GaAl₃As₂PBi (Cm, no. 8) | r²SCAN | polycrystalline transverse sound velocity 2.961 km s⁻¹ | Debye temperature from elastic wave velocities 338.1 K
V₄CoOs₃ (Im-3m, no. 229) | LDA | polycrystalline transverse sound velocity 2.794 km s⁻¹ | Debye temperature from elastic wave velocities 400.4 K
Ba₂Pt₂Ga₂SnPbGe₂ (C2, no. 5) | r²SCAN | polycrystalline transverse sound velocity 2.003 km s⁻¹ | Debye temperature from elastic wave velocities 230.5 K
MgZnHg2SeTe3 (Pmm2) | MACE-MPA-0 (machine-learned potential) | polycrystalline transverse sound velocity 1.576 km s⁻¹ | Debye temperature from elastic wave velocities 164.1 K
ordered Ba₀.₅Sr₀.₅Ir (Pmc2₁, no. 26) | PET-OMat-S (machine-learned potential) | polycrystalline transverse sound velocity 1.510 km s⁻¹ | Debye temperature from elastic wave velocities 162.3 K
ZnGeSbAs (I2₁2₁2₁, no. 24) | MACE-MPA-0 (machine-learned potential) | polycrystalline transverse sound velocity 1.933 km s⁻¹ | Debye temperature from elastic wave velocities 216.9 K
Ir₄CoRu₄ (Imm2, no. 44) | PET-OMat-S (machine-learned potential) | polycrystalline transverse sound velocity 3.491 km s⁻¹ | Debye temperature from elastic wave velocities 480.0 K
Mg2Y2Ag3Au (I4mm) | MACE-MPA-0 (machine-learned potential) | polycrystalline transverse sound velocity 1.858 km s⁻¹ | Debye temperature from elastic wave velocities 223.1 K
Ti₃Ni₃PtBi₄ (Cm, no. 8) | SevenNet-0+D3(BJ) (machine-learned potential) | polycrystalline transverse sound velocity 1.613 km s⁻¹ | Debye temperature from elastic wave velocities 199.9 K
ZrTi₄Pt (Cmmm, no. 65) | EAM (force field) (remark: doubtful: it relaxed to a cell whose proportions differ from the given one's by over 8%) | polycrystalline transverse sound velocity 2.081 km s⁻¹ | Debye temperature from elastic wave velocities 265.8 K
Nb4Pd4SiGe3 (Pm) | PET-OMat-S (machine-learned potential) | polycrystalline transverse sound velocity 2.804 km s⁻¹ | Debye temperature from elastic wave velocities 371.5 K
TaMo₇W (Imm2, no. 44) | EAM (force field) | polycrystalline transverse sound velocity 3.143 km s⁻¹ | Debye temperature from elastic wave velocities 416.1 K
Al3AsSb2 (I-4m2) | PBEsol | polycrystalline transverse sound velocity 2.775 km s⁻¹ | Debye temperature from elastic wave velocities 306.7 K
Sc₅CoNi₄ (P4/mmm, no. 123) | PBEsol | polycrystalline transverse sound velocity 3.116 km s⁻¹ | Debye temperature from elastic wave velocities 419.4 K
Mn₂Pd₁₂BiSb (I4/mmm, no. 139) | PET-OMat-S (machine-learned potential) | polycrystalline transverse sound velocity 2.052 km s⁻¹ | Debye temperature from elastic wave velocities 272.0 K
Ba2Mg2AsPO (Cmcm) | SevenNet-l3i5 (machine-learned potential) | polycrystalline transverse sound velocity 2.422 km s⁻¹ | Debye temperature from elastic wave velocities 276.8 K
Fe₅Co₃B₈ (Cm, no. 8) | PET-OMat-S (machine-learned potential) | polycrystalline transverse sound velocity 4.401 km s⁻¹ | Debye temperature from elastic wave velocities 733.9 K
HfZr₂Ni₃Ga₃ (Amm2, no. 38) | PET-OMat-S (machine-learned potential) | polycrystalline transverse sound velocity 2.616 km s⁻¹ | Debye temperature from elastic wave velocities 348.0 K
MgZnAgF₅ (Cmc2₁, no. 36) | PBEsol | polycrystalline transverse sound velocity 2.163 km s⁻¹ | Debye temperature from elastic wave velocities 310.7 K
Al₆NP₃As₂ (Pm, no. 6) | PET-MAD-S 1.6 (machine-learned potential) | polycrystalline transverse sound velocity 3.965 km s⁻¹ | Debye temperature from elastic wave velocities 489.8 K
Mn4Co4SiGe3 (Pm) | PET-OMat-S (machine-learned potential) | polycrystalline transverse sound velocity 2.890 km s⁻¹ | Debye temperature from elastic wave velocities 413.0 K
W₃SeO₁₂ (R-3, no. 148) | SevenNet-l3i5 (machine-learned potential) | polycrystalline transverse sound velocity 3.757 km s⁻¹ | Debye temperature from elastic wave velocities 523.7 K
HfIrCoAl (I-4m2, no. 119) | r²SCAN | polycrystalline transverse sound velocity 2.679 km s⁻¹ | Debye temperature from elastic wave velocities 362.7 K
RaCrS₂ (P4/nmm, no. 129) | PBEsol | polycrystalline transverse sound velocity 2.246 km s⁻¹ | Debye temperature from elastic wave velocities 258.0 K